Q: What does OFR2 give for tetragonal BaMg2LaCo (No. 123)?
A: The density of states within about 0.4 eV of the Fermi level is 0.732 states/eV per atom.

Q: What does r2SCAN give for V_{Sn}^0 in trigonal MgGa2SnO6 (No. 164) (calculated in a cell of 40 atoms) (remark: doubtful: the moment doesn't fit the electron count, so bands are partly filled on this k-mesh)?
A: The net spin moment of the cell is 3.156 μB and the largest spin moment on one atom is 0.466 μB.